BiNiHf (F4̄3m, No. 216), -1.5% biaxial strain parallel to (110)
functional: DFT (r2SCAN)
remark: without LO-TO splitting
maximum zone-center phonon frequency (no LO-TO splitting): 199 cm-1

Ag3NbS2TeSe (Cm), -2% biaxial strain in the (001) plane
functional: r²SCAN+D3(BJ)-ATM
average ε∞: 5.631
directionally averaged long-wavelength refractive index: 2.373

InCsTe (P3m1, No. 156)
functional: DFT-PBEsol
hole effective mass mh* harmonically averaged over directions: 0.567 m_0
Hill-averaged shear modulus GH: 6.68 GPa
Hill-averaged Young's modulus: 17.60 GPa
stiffness matrix element C11: 24.59 GPa
stiffness matrix element C12: 8.45 GPa
stiffness matrix element C13: 13.82 GPa

RhNiCuSn (F-43m)
functional: hybrid DFT (HSE06)
softest optical mode frequency at q = 0 (negative if unstable): 155.7 cm-1